[r²SCAN] SnO2 (tetragonal, P42/mnm) with 6.25% W occupancy of the Sn site (1.7×10²¹ cm⁻³), regularly spaced neutral dopants, constrained to the pristine r2SCAN cell, no SO coupling (remark: the same calculation in HSE06 missed its lab check; the mass is rough, as the band is strongly mixed; dopant states pin the Fermi level, so the carrier count is an estimate): electron optical effective mass = 0.418 m₀, ω_p (unscreened) = 1.74 eV
[optB88-vdW//r2SCAN+rVV10] OH-terminated amorphous SiO2 (4.1 OH nm⁻²), reaction O-H* + BCl3 → O-BCl2* + HCl, cell footprint 1.45 nm² (remark: r2SCAN+rVV10 missed its lab check on barriers; one patch of a glass that a learned potential made; the slab has a lower form): reaction barrier from the adsorbed state = 0.29 eV, transition-state level, with the zero of energy at the separated reactants = -0.49 eV
[RPBE ΔSCF on r2SCAN+rVV10 geometries] bare Co(0001) surface, Cl atom (in Cl2Si; bonded to Si; one of 2 alike) of reacted SiCl4 (split into Cl2Si (on Co) and 2 × Cl (on Co)), surface coverage 1.19 nm⁻² (remark: not checked against measurements; other products may be lower): Cl 2p3/2 core-electron binding energy shift (ΔCEBE) relative to Cl bound to Si in an isolated SiCl4 molecule once the adsorbate-free substrate's work function is added = -2.88 eV
[ωB97M(2)//PBE0-D3(BJ)] the gas-phase reaction Cr(C2H4)(CO)5 → Cr(C2H4)(CO)4 + CO (remark: this method missed its lab check): ΔH_diss(298 K) of the bond = 155.0 kJ/mol
[HSE] monoclinic HfO2 [P21/c], La on Hf's site next to a vacancy of O, charge -2, spin 1/2, on the O site with 3 Hf at a mean 2.08 Å, about C1 symmetry, nucleus: O with 3 Hf at 2.05 to 2.10 Å, 3.7 Å from the atom with the most spin: ¹⁷O principal hyperfine coupling constant (smallest in magnitude) = -16.6 MHz, ¹⁷O A-tensor eigenvalue of intermediate magnitude = -17.1 MHz, ¹⁷O A-tensor eigenvalue of largest magnitude = -28.6 MHz, core-polarization contribution to the ¹⁷O isotropic hyperfine coupling constant = 2.69 MHz
[HSE06 on r2SCAN+rVV10 geometries] protonic defect (H⁺ bound to N) at the 180° domain wall parallel to (10-10) in wurtzite AlN, zigzag inversion domain boundary (IDB*), charge state q = +1, one defect per 93 Å² of wall (remark: not checked against measurements; the defect partly reverses its neighbours; uncorrected for its images' field, which can attract the wall): defect–domain-wall binding energy (positive = attractive) = 0.538 eV, magnitude of the energy change of the defect from one domain to the other = 0.000 eV
[r2SCAN + Boltzmann transport with a constant mean free path] α-tungsten monoboride [I41/amd], relaxed using the r2SCAN functional (remark: this method missed its lab check): ordinary R_H (B ∥ a, B → 0, 295 K) = -1.16 ×10⁻¹⁰ m³/C, 295 K low-field ordinary Hall coefficient (B along c, electrons negative, holes positive) = -0.798 ×10⁻¹⁰ m³/C, directional mean of the ordinary Hall coefficient for ω_cτ ≪ 1 at 295 K (R_H < 0 for electrons) = -1.04 ×10⁻¹⁰ m³/C
[ωB97X-D3(BJ)] gaseous SiF3(SMe), name: trifluoro(methanethiolato)silane: ZPE correction = 1.349 eV
[HSE06 on r2SCAN geometries] amorphous 4:2:3 indium-gallium-zinc oxide, In atom (neighbours O at 2.11, 2.13, 2.14, 2.15 and 2.16 Å; nearest metal Zn at 3.03 Å; 3.25 Å from the defect) at an O vacancy (charge +1; the missing O was bonded to 1 In, 1 Ga and 1 Zn; nearest metals Ga at 1.7 Å, In at 2.0 Å, Zn at 2.3 Å, In at 3.2 Å and Zn at 3.4 Å) (remark: not checked against measurements; a learned potential made the glass; this method's Ga and In couplings were 30 to 70% too small in two measured radicals; the isotropic part lacks core polarization; this form is never the stable one in HSE06): isotropic part of the ¹¹⁵In hyperfine tensor = -25.1 MHz, principal hyperfine parameter A_ii of ¹¹⁵In (smallest in magnitude) = -24.1 MHz, ¹¹⁵In hyperfine coupling tensor principal component (intermediate in magnitude) = -24.7 MHz, principal value of A(¹¹⁵In) with the largest magnitude = -26.5 MHz
[PBE0-D3(BJ) on r2SCAN+rVV10 geometries] organosilicate glass (SiCOH) with one methyl group to three Si (modelled as Si30C10O55H30), reaction Si-CH3 + HCl → Si-Cl + CH4 of one molecule with one Si-CH3 bond, at one 1.84 Å bond picked for a low transition state, with the attacked Si bonded to 3 O and 1 C, and the leaving C to 3 H and 1 Si at angles of 111°, 111° and 111° to the bond (remark: barely checked against measurements; the glass is a bond-switching model; probably about 0.2 eV too low, to judge by coupled cluster on molecules): transition-state energy relative to the gas-phase molecule and pristine glass = 1.59 eV, E_TS − E(lowest state of the molecule beside the bond) = 2.02 eV
[LAK ΔSCF on r2SCAN geometries] a-HfO2/a-SiO2 between TiN(001) electrodes with 1.7 extra O atoms per nm², Si atom (bonded to 3 O at 1.60 to 1.61 Å and 1 F at 1.63 Å; bonded to the added F; 3.6 Å into the amorphous SiO2 from the electrode's outer plane) at F on O's site (2.1 Å into the amorphous SiO2 from the electrode's outer plane) in a stack (remark: atoms' shifts narrowly missed their lab check; one small model of the interface; the frozen core made Si's shifts 12% too large in test molecules): change in the same atom's Si 2p binding energy on introducing the defect = 1.44 eV
[GGA-PBEsol] monoclinic (P21/c) ZrO2 with La on 3.12% of the cation sites, Al on 3.12% of the cation sites and compensating vacancies on 1.56% of the O sites, stress-free, one quasi-random Zr30LaAlO63 cell (remark: not checked against measurements): energy above the polar orthorhombic phase (Pca2_1) = -36.5 meV per formula unit
[RPBE] cluster of 3 Pt atoms on Ir(111), adsorbed without reacting with the surface (remark: the same calculation in r2SCAN+rVV10 missed its lab check): energy of the heaped or upright form less the flat-lying form = 1.21 eV
[r2SCAN on r2SCAN+rVV10 geometries] bare RuAl (110) substrate, surface Ru atom (bonded to 6 Al and 4 Ru, and to Cl of the adsorbate; 0.1 Å above the adsorbate-free surface's top heavy atom) beside intact adsorbed HCl, surface coverage 1.00 nm⁻² (remark: at best metastable, as a reacted form is lower): atoms-in-molecules (AIM) charge on Ru in the ground state = -1.61 e, final-state partial charge on Ru from Bader analysis, including the charge of the core hole = -1.45 e
[r2SCAN+rVV10//rev-vdW-DF2] WBr4(ads) → WBr3(ads) + Br(ads) on Si-terminated tetragonal WSi2(112) (remark: this method puts whole depositions too far uphill; the surface itself rearranges): ΔE_rxn (species adsorbed separately) = -2.39 eV
[r²SCAN] amorphous-phase In2O3, O atom (bonded to 3 In; to 4 In without the defect; 2.84 Å from the defect) at an O vacancy holding one H (charge -1; as H on metal; the missing O was bonded to 3 In; nearest metals In at 1.8 Å, In at 1.9 Å, In at 2.2 Å, In at 3.5 Å and In at 3.5 Å) (remark: such values missed their lab check; a learned potential made the glass; it may ionize in a larger cell; metals trap two of the electrons, and in HSE06 such forms are almost never as stable as charge +1): ¹⁷O NMR quadrupolar coupling parameter C_Q = 4.92 MHz, quadrupole asymmetry parameter η = 0.64
[harmonic transition-state theory on r2SCAN+rVV10//rev-vdW-DF2] reaction Ni(dmap)* → Ni* + dmap* on Al/Ni-terminated NiAl(110), dmap: 1-dimethylamino-2-propoxide (remark: the same calculation in rev-vdW-DF2 missed its lab check on barriers): base-10 logarithm of the forward reaction rate constant in s⁻¹ at 200 °C = 3.7, base-10 logarithm of the forward reaction rate constant in s⁻¹ at 300 °C = 5.4, base-10 logarithm of the forward reaction rate constant in s⁻¹ at 400 °C = 6.6, log10 k_b (s⁻¹ per site, unit coverages) at 300 °C = 11.0
[r²SCAN] Si dangling bond (backed by three N) with added H near the interface of SiO2 on Si3N4 (model 2), at a depth of 2.3 Å in amorphous Si3N4 from interface 1 (remark: one site in one model; this method missed its lab check): Si-H bond distance, charge state 0 = 1.461 Å, harmonic-approximation Si-H stretch wavenumber ν̃ at q = 0 = 2327 1/cm, anharmonic Si-H stretch wavenumber, charge state 0 = 2260 1/cm, harmonic Si-D stretch wavenumber at charge state 0 = 1675 1/cm, anharmonic Si-D stretch wavenumber at charge state 0 = 1639 1/cm
[GGA-PBEsol] polar orthorhombic (Pca21) ZrO2, (001) film at 0% biaxial strain (remark: not checked against measurements): average low-frequency dielectric constant at constant strain = 26.4, out-of-plane static dielectric constant at fixed strain = 27.4, mean optical dielectric constant = 5.52, static dielectric constant along the long a axis at fixed strain = 22.7, low-frequency dielectric constant along [010], clamped cell = 29.0, static dielectric constant along the polar c axis at fixed strain = 27.4
[RPBE-D3//r2SCAN+rVV10] octafluorocyclobutane adsorbed on fluorinated α-Al2O3(0001), with 15.3 bridging F per nm², coverage 0.73 × 10¹⁴ cm⁻², molecular state (remark: not checked against measurements): electronic adsorption energy ΔE_ads, exothermic negative = -0.19 eV
[r²SCAN] a-InGaZnO4 (cooling rate 3 K/ps), In atom (bonded to 5 O; 2.62 Å from the defect) at an O vacancy (charge +2; the missing O was bonded to 3 In and 1 Zn; nearest metals In at 2.2 Å, In at 2.3 Å, In at 2.6 Å, Zn at 2.7 Å and Ga at 3.1 Å) (remark: not checked against measurements; a learned potential made the glass; without the cell's charged background, about 0.2 eV higher per unit of positive charge; with the core hole its sign may differ): initial-state In 1s core-level binding energy shift relative to the In average in the defect-free film = 0.42 eV, ΔE_B(In 1s, initial state) with respect to the same site in the defect-free cell = 0.45 eV
[LAK on r2SCAN geometries] Ga-doped 3C-SiC (F-43m) with 6.25% of the Si sites substituted (3.0×10²¹ cm⁻³), regularly spaced neutral dopants, constrained to the pristine r2SCAN cell, no SO coupling (remark: the same calculation in HSE06 missed its lab check): calculated band-gap change ΔE_g for jellium hole doping of the pure host to the same carrier concentration = 0.082 eV, optical mass of the pristine host at the same hole density with compensating jellium = 0.742 m₀, unscreened plasma energy of the undoped host at the same hole concentration with a jellium background = 2.37 eV
[r2SCAN+rVV10] single Ni atom on freestanding 1T-PtS2 monolayer with one S vacancy in the top S layer, adsorption minimum, atom coming from beneath the sheet (remark: this method missed its lab check): height relative to the layer mid-plane (negative below) = -2.12 Å
[r2SCAN+rVV10] adsorbed TiF4 on bare Mo(110), coverage 0.89 × 10¹⁴ cm⁻², molecular state: slab deformation energy = 0.30 eV, adsorbate deformation energy = 3.31 eV, interaction energy between the deformed adsorbate and the deformed surface = -5.71 eV, E_c^nl contribution to E_ads = -0.39 eV, adsorption-induced change in zero-point energy = 0.01 eV, highest harmonic wavenumber of the adsorbate = 717 1/cm